Simulation summary

Compound  Space group  Case  Method  Remark  Result
ZnCdTe2  Cm  -  PET-MAD-S 1.6+D3(BJ) (machine-learned potential)  -  mean atomic volume 31.1 A^3/atom
Sc2HfCu  P4/mmm  +0.5% uniaxial strain along [001]  r2SCAN  -  density of electronic states g(E) within roughly 0.2 eV on either side of the Fermi level 1.019 states/eV per atom; mean magnitude of the group velocity on the Fermi surface 2.828 10⁵ m/s; strain energy per atom 0.121 meV/atom; uniaxial normal stress (compression negative) 0.483 GPa
BaLi2SiTe3Se  Cm  -  rev-vdW-DF2  -  formation energy -1.00 eV per atom
Ga2AlTe3  C2/m  under uniaxial strain of -1.2% in the [010] direction  r2SCAN0  -  calculated E_g 2.82 eV
MgHg7SSe7  P3m1  -  r2SCAN  -  lowest optical phonon frequency at Γ (imaginary shown as negative) 13.10 cm-1
YAu2  I4/mmm  -  HSE06  -  calculated E_g 0.00 eV
Rb3SbSe4  I-43m  -  PBEsol  -  calculated E_g 1.52 eV
GeGaSbSe  P3m1  -  rVV10  -  lowest optical phonon frequency at Γ (imaginary shown as negative) 47.38 cm-1
LaPdZnGe2  I-4m2  under biaxial strain of +1% in the (110) plane  PBEsol  without LO-TO splitting  maximum zone-center phonon frequency (no LO-TO splitting) 231 cm-1
CdNbNi2  P4/mmm  in the unit cell of CdNbPt2  HSE06  -  lowest optical phonon frequency at Γ (imaginary shown as negative) 63.98 cm-1
NbMoSe2Te2  P3m1  -  vdW-DF  doubtful  formation energy -0.48 eV per atom
Ge2SeTe  R3m  +3% biaxial strain in (0001), no Poisson relaxation  LDA  -  strain energy per atom 15.88 meV/atom; mean in-plane stress (negative in compression) 3.163 GPa
SrLaAg2As2  P-3m1  in the unit cell of SrLaAg2Sb2  PBEsol  without LO-TO splitting  maximum zone-center phonon frequency (no LO-TO splitting) 137 cm-1
Cd2HgZn2Te5  R3m  -  PBEsol  without LO-TO splitting  maximum zone-center phonon frequency (no LO-TO splitting) 186 cm-1
AgInCl3Br  P1  -  LDA  -  average electron effective mass 0.38 mₑ
LuNbS4  I4_1/a  -  r2SCAN  -  highest zone-center phonon frequency of the computed cell 418.4 cm-1